{"formula": "shorted capacitor of wurtzite Al0.67Sc0.33N (0001) on Pt(111) and under Nb-ended NbN(111)", "case": "8 cation planes thick, ordered alloy with zigzag chains of the rarer cation, fcc Pt and rock-salt NbN strained to fit the film, abrupt single-domain model, polarized away from the top interface", "xc": "PBEsol on r2SCAN+rVV10 geometries", "remark": "the same calculation in HSE06 missed its lab check; the top electrode is strained by up to 5.0%", "Schottky barrier for electrons ΦBn (P away from the contact) [eV]": 1.01, "electron Schottky barrier height with polarization pointing toward the interface [eV]": 1.92, "EF − EV at the interface that the polarisation points away from [eV]": 1.87, "p-type Schottky barrier with polarisation pointing towards the interface [eV]": 0.96}
{"formula": "TiN/o-Hf0.5Zr0.5O2/TiN stack in short circuit ((001)-oriented Pca2_1 film, N-terminated (111) electrodes)", "case": "ordered-alloy film of 8 cation layers, rocksalt TiN strained to the film lattice, monodomain with sharp interfaces, P relative to cubic fluorite, 1/2 H added per outermost cation at the top interface, P directed away from the top electrode", "xc": "LDA on r2SCAN+rVV10 geometries", "remark": "the same calculation in HSE06 missed its lab check; an electrode reconstructed", "Schottky barrier for electrons ΦBn (P away from the contact) [eV]": 1.73, "electron Schottky barrier height with polarization pointing toward the interface [eV]": 3.89, "EF − EV at the interface that the polarisation points away from [eV]": 2.32, "p-type Schottky barrier with polarisation pointing towards the interface [eV]": 0.16}
{"formula": "a shorted capacitor of tetragonal (P4mm) PbZr0.5Ti0.5O3 (001) between O-ended IrO2(101) electrodes", "case": "11 cation planes thick, ending in (Zr,Ti)O2, ordered alloy, rutile IrO2 strained to fit the film, abrupt single-domain model", "xc": "spin-polarized r2SCAN+rVV10 on geometries relaxed without spin", "remark": "the same calculation in HSE06 missed its lab check; the electrode is strained by up to 5.9%; an electrode reconstructed", "Schottky barrier for electrons ΦBn (P away from the contact) [eV]": 2.00, "electron Schottky barrier height with polarization pointing toward the interface [eV]": 0.86, "EF − EV at the interface that the polarisation points away from [eV]": 0.80, "p-type Schottky barrier with polarisation pointing towards the interface [eV]": 1.94}
{"formula": "(001)-oriented polar orthorhombic Hf0.5Zr0.5O2 (space group Pca2_1) between short-circuited (110)-oriented molybdenum electrodes", "case": "N = 8 cation planes, ordered solid solution, bcc Mo coherently strained to the film, abrupt single-domain slab, P measured from cubic Fm-3m fluorite, one monolayer of W in place of the top electrode's first plane, polarized toward the top interface", "xc": "TASK on r2SCAN+rVV10 geometries", "remark": "the same calculation in HSE06 missed its lab check", "Schottky barrier for electrons ΦBn (P away from the contact) [eV]": 1.89, "electron Schottky barrier height with polarization pointing toward the interface [eV]": 2.36, "EF − EV at the interface that the polarisation points away from [eV]": 3.46, "p-type Schottky barrier with polarisation pointing towards the interface [eV]": 2.99}
{"formula": "wurtzite-structured Al0.67Sc0.33N(0001) thin film with ruthenium (0001) top and bottom electrodes shorted together", "case": "8 cation planes thick, ordered alloy with zigzag chains of the rarer cation, hcp Ru strained to fit the film, abrupt single-domain model, with 1/3 N removed for each outermost cation at its top interface, polarized toward the top interface", "xc": "TASK on r2SCAN+rVV10 geometries", "remark": "the same calculation in HSE06 missed its lab check", "Schottky barrier for electrons ΦBn (P away from the contact) [eV]": 1.77, "electron Schottky barrier height with polarization pointing toward the interface [eV]": 1.14, "EF − EV at the interface that the polarisation points away from [eV]": 2.08, "p-type Schottky barrier with polarisation pointing towards the interface [eV]": 2.70}
{"formula": "a shorted capacitor of polar (Pca21) Hf0.5Zr0.5O2 (001) between Si-ended CoSi2(001) electrodes", "case": "8 cation planes thick, ordered alloy, fluorite-type CoSi2 strained to fit the film, abrupt single-domain model, polarization counted from cubic fluorite, with 1/2 N added for each outermost cation at its top interface, polarized away from the top interface", "xc": "LDA on r2SCAN+rVV10 geometries", "remark": "the same calculation in HSE06 missed its lab check; the electrode is strained by up to 5.1%", "Schottky barrier for electrons ΦBn (P away from the contact) [eV]": 0.95, "electron Schottky barrier height with polarization pointing toward the interface [eV]": 1.23, "EF − EV at the interface that the polarisation points away from [eV]": 3.01, "p-type Schottky barrier with polarisation pointing towards the interface [eV]": 2.72}
{"formula": "ferroelectric orthorhombic (Pca2_1) Hf0.5Zr0.5O2(111) sandwiched between short-circuited Ir(111) electrodes", "case": "6 cation planes thick, ordered alloy, fcc Ir strained to fit the film, abrupt single-domain model, polarization counted from cubic fluorite, with 1/2 F added for each outermost cation at its top interface, polarized toward the top interface", "xc": "PBEsol with a finer k-mesh on r2SCAN+rVV10 geometries", "remark": "the same calculation in HSE06 missed its lab check", "Schottky barrier for electrons ΦBn (P away from the contact) [eV]": 1.90, "electron Schottky barrier height with polarization pointing toward the interface [eV]": 2.15, "EF − EV at the interface that the polarisation points away from [eV]": 2.17, "p-type Schottky barrier with polarisation pointing towards the interface [eV]": 1.93}
{"formula": "a shorted capacitor of tetragonal (P4mm) BaTiO3 (001) between Pt(001) electrodes", "case": "17 cation planes thick, ending in BaO, fcc Pt strained to fit the film, abrupt single-domain model, with Sr in place of all the outermost cations at its top interface, polarized away from the top interface", "xc": "r2SCAN+rVV10", "remark": "the same calculation in HSE06 missed its lab check", "Schottky barrier for electrons ΦBn (P away from the contact) [eV]": 0.89, "electron Schottky barrier height with polarization pointing toward the interface [eV]": 1.16, "EF − EV at the interface that the polarisation points away from [eV]": 1.34, "p-type Schottky barrier with polarisation pointing towards the interface [eV]": 1.07}
{"formula": "wurtzite-phase Zn0.67Mg0.33O (0001) layer between two grounded W-terminated WN (0001) contacts", "case": "8 cation monolayers, ordered supercell with zigzag chains of the less abundant cation, NiAs-type WN strained to match the film in-plane, single-domain", "xc": "RPBE on r2SCAN+rVV10 geometries", "remark": "the same calculation in HSE06 missed its lab check; an interface reacted; carriers spilled into the film in r2SCAN+rVV10, so barriers and fields reflect a pinned band edge, not the interface", "Schottky barrier for electrons ΦBn (P away from the contact) [eV]": -0.63, "electron Schottky barrier height with polarization pointing toward the interface [eV]": -0.80, "EF − EV at the interface that the polarisation points away from [eV]": 2.46, "p-type Schottky barrier with polarisation pointing towards the interface [eV]": 2.63}
{"formula": "a shorted capacitor of polar (Pca21) Hf0.5Zr0.5O2 (001) between Ni(001) electrodes", "case": "10 cation planes thick, ordered alloy, fcc Ni strained to fit the film, abrupt single-domain model, polarization counted from cubic fluorite", "xc": "HSE06 band edges on the r2SCAN+rVV10 line-up", "remark": "this method missed its lab check", "Schottky barrier for electrons ΦBn (P away from the contact) [eV]": 2.36, "electron Schottky barrier height with polarization pointing toward the interface [eV]": 2.83, "EF − EV at the interface that the polarisation points away from [eV]": 3.40, "p-type Schottky barrier with polarisation pointing towards the interface [eV]": 2.92}
{"formula": "w-Al0.67Sc0.33N(0001) capacitor (Mo(110) electrodes, shorted, V = 0)", "case": "8 cation planes thick, ordered alloy with zigzag chains of the rarer cation, bcc Mo strained to fit the film, single domain, with 1/3 F added for each outermost cation at its top interface, polarized away from the top interface", "xc": "RPBE on r2SCAN+rVV10 geometries", "remark": "the same calculation in HSE06 missed its lab check; an interface reacted", "Schottky barrier for electrons ΦBn (P away from the contact) [eV]": 0.95, "electron Schottky barrier height with polarization pointing toward the interface [eV]": 1.23, "EF − EV at the interface that the polarisation points away from [eV]": 1.96, "p-type Schottky barrier with polarisation pointing towards the interface [eV]": 1.68}
{"formula": "wurtzite-phase Al0.86B0.14N (0001) layer between two grounded Mo-terminated MoN (0001) contacts", "case": "8 cation monolayers, ordered supercell with zigzag chains of the less abundant cation, NiAs-type MoN strained to match the film in-plane, single-domain", "xc": "RPBE on r2SCAN+rVV10 geometries", "remark": "the same calculation in HSE06 missed its lab check; the electrode is strained by up to 6.4%; an interface reacted", "Schottky barrier for electrons ΦBn (P away from the contact) [eV]": 2.02, "electron Schottky barrier height with polarization pointing toward the interface [eV]": 2.22, "EF − EV at the interface that the polarisation points away from [eV]": 2.51, "p-type Schottky barrier with polarisation pointing towards the interface [eV]": 2.31}
{"formula": "a shorted capacitor of tetragonal (P4mm) PbTiO3 (001) between Au(001) electrodes", "case": "16 cation planes thick, ending in TiO2 below and PbO above, fcc Au strained to fit the film, abrupt single-domain model, polarized toward the top interface, reached by spontaneous reversal from the opposite polarity", "xc": "RPBE on r2SCAN+rVV10 geometries", "remark": "the same calculation in HSE06 missed its lab check; the electrode is strained by up to 5.7%", "Schottky barrier for electrons ΦBn (P away from the contact) [eV]": 1.03, "electron Schottky barrier height with polarization pointing toward the interface [eV]": 0.34, "EF − EV at the interface that the polarisation points away from [eV]": 0.70, "p-type Schottky barrier with polarisation pointing towards the interface [eV]": 1.39}
{"formula": "polar tetragonal (P4mm) KNbO3(001) slab between the (001) faces of two short-circuited rhodium electrodes", "case": "16 cation planes thick, NbO2 bottom and KO top terminations, fcc Rh coherently strained to the film, atomically sharp monodomain model, upward polarization (toward the top interface)", "xc": "RPBE on r2SCAN+rVV10 geometries", "remark": "the same calculation in HSE06 missed its lab check; sensitive to the k-mesh; a band edge is near the Fermi level in r2SCAN+rVV10, so carriers may spill into the film", "Schottky barrier for electrons ΦBn (P away from the contact) [eV]": 0.09, "electron Schottky barrier height with polarization pointing toward the interface [eV]": -0.06, "EF − EV at the interface that the polarisation points away from [eV]": 1.55, "p-type Schottky barrier with polarisation pointing towards the interface [eV]": 1.70}
{"formula": "(001)-oriented polar orthorhombic HfO2 (space group Pca2_1) between short-circuited (110)-oriented molybdenum electrodes", "case": "8 cation planes thick, bcc Mo strained to fit the film, abrupt single-domain model, polarization counted from cubic fluorite, with 1/2 O removed for each outermost cation at its top interface, polarized away from the top interface", "xc": "PBEsol on r2SCAN+rVV10 geometries", "remark": "the same calculation in HSE06 missed its lab check", "Schottky barrier for electrons ΦBn (P away from the contact) [eV]": 1.44, "electron Schottky barrier height with polarization pointing toward the interface [eV]": 2.18, "EF − EV at the interface that the polarisation points away from [eV]": 2.97, "p-type Schottky barrier with polarisation pointing towards the interface [eV]": 2.24}
{"formula": "a shorted capacitor of polar (Pca21) ZrO2 (001) between N-ended WN(0001) electrodes", "case": "8 cation planes thick, NiAs-type WN strained to fit the film, abrupt single-domain model, polarization counted from cubic fluorite", "xc": "LDA on r2SCAN+rVV10 geometries", "remark": "the same calculation in HSE06 missed its lab check; the electrode is strained by up to 6.8%; an electrode reconstructed", "Schottky barrier for electrons ΦBn (P away from the contact) [eV]": 0.90, "electron Schottky barrier height with polarization pointing toward the interface [eV]": 2.86, "p-type Schottky barrier with polarisation pointing towards the interface [eV]": 0.98}